crystal, symmetry, method, remark, mixing enthalpy with respect to P3m1 InAlN2 and P3m1 ScAlN2 [meV atom⁻¹]
ScIn2Al3N6, P3m1, DFT (LDA), doubtful: it includes the strain energy of another functional's geometry, 4.558